Simulation summary

## hexagonal YNiSn [No. 189]
r2SCAN results
absorptive part of the interband relative permittivity at 0.5 eV: 12
absorptive part of the interband relative permittivity at 0.75 eV: 9.7
absorptive part of the interband relative permittivity at 1 eV: 25
absorptive part of the interband relative permittivity at 1.25 eV: 43
absorptive part of the interband relative permittivity at 1.5 eV: 33
absorptive part of the interband relative permittivity at 2 eV: 20

## cubic NaEuPd4 [No. 216]
r2SCAN results
absorptive part of the interband relative permittivity at 0.5 eV: 54
absorptive part of the interband relative permittivity at 0.75 eV: 35
absorptive part of the interband relative permittivity at 1 eV: 34
absorptive part of the interband relative permittivity at 1.25 eV: 27
absorptive part of the interband relative permittivity at 1.5 eV: 32
absorptive part of the interband relative permittivity at 2 eV: 19

## tetragonal NiRhGa2 [No. 123]
r2SCAN results
absorptive part of the interband relative permittivity at 0.5 eV: 36
absorptive part of the interband relative permittivity at 0.75 eV: 34
absorptive part of the interband relative permittivity at 1 eV: 30
absorptive part of the interband relative permittivity at 1.25 eV: 23
absorptive part of the interband relative permittivity at 1.5 eV: 16
absorptive part of the interband relative permittivity at 2 eV: 12

## tetragonal Lu3Ru2Pd [No. 123]
r2SCAN results
absorptive part of the interband relative permittivity at 0.5 eV: 67
absorptive part of the interband relative permittivity at 0.75 eV: 31
absorptive part of the interband relative permittivity at 1 eV: 29
absorptive part of the interband relative permittivity at 1.25 eV: 25
absorptive part of the interband relative permittivity at 1.5 eV: 20
absorptive part of the interband relative permittivity at 2 eV: 12

## tetragonal TiCuSiAs [No. 129]
r2SCAN results
absorptive part of the interband relative permittivity at 0.5 eV: 28
absorptive part of the interband relative permittivity at 0.75 eV: 31
absorptive part of the interband relative permittivity at 1 eV: 28
absorptive part of the interband relative permittivity at 1.25 eV: 28
absorptive part of the interband relative permittivity at 1.5 eV: 27
absorptive part of the interband relative permittivity at 2 eV: 19

## cubic Ce6Mg23As [No. 225]
r2SCAN results
absorptive part of the interband relative permittivity at 3 eV: 11
absorptive part of the interband relative permittivity at 5 eV: 3.2

## orthorhombic Ta11W [No. 65]
r2SCAN results
absorptive part of the interband relative permittivity at 3 eV: 16
absorptive part of the interband relative permittivity at 5 eV: 15

## Fe2Co4GaSi [R-3m]
r2SCAN results
absorptive part of the interband relative permittivity at 3 eV: 14
absorptive part of the interband relative permittivity at 5 eV: 6.5

## hexagonal Ti2RhPdGa2 [No. 187]
r2SCAN results
absorptive part of the interband relative permittivity at 0.5 eV: 54
absorptive part of the interband relative permittivity at 0.75 eV: 56
absorptive part of the interband relative permittivity at 1 eV: 42
absorptive part of the interband relative permittivity at 1.25 eV: 33
absorptive part of the interband relative permittivity at 1.5 eV: 24
absorptive part of the interband relative permittivity at 2 eV: 20

## ScCoSi2 [Immm]
r2SCAN results
absorptive part of the interband relative permittivity at 0.5 eV: 39
absorptive part of the interband relative permittivity at 0.75 eV: 31
absorptive part of the interband relative permittivity at 1 eV: 31
absorptive part of the interband relative permittivity at 1.25 eV: 23
absorptive part of the interband relative permittivity at 1.5 eV: 18
absorptive part of the interband relative permittivity at 2 eV: 15

## monoclinic Pd3Sn2Ge [No. 11]
r2SCAN results
absorptive part of the interband relative permittivity at 0.5 eV: 73
absorptive part of the interband relative permittivity at 0.75 eV: 57
absorptive part of the interband relative permittivity at 1 eV: 41
absorptive part of the interband relative permittivity at 1.25 eV: 35
absorptive part of the interband relative permittivity at 1.5 eV: 30
absorptive part of the interband relative permittivity at 2 eV: 25

## cubic TaFe4Ir [No. 216]
r2SCAN results
absorptive part of the interband relative permittivity at 0.5 eV: 87
absorptive part of the interband relative permittivity at 0.75 eV: 75
absorptive part of the interband relative permittivity at 1 eV: 40
absorptive part of the interband relative permittivity at 1.25 eV: 28
absorptive part of the interband relative permittivity at 1.5 eV: 32
absorptive part of the interband relative permittivity at 2 eV: 31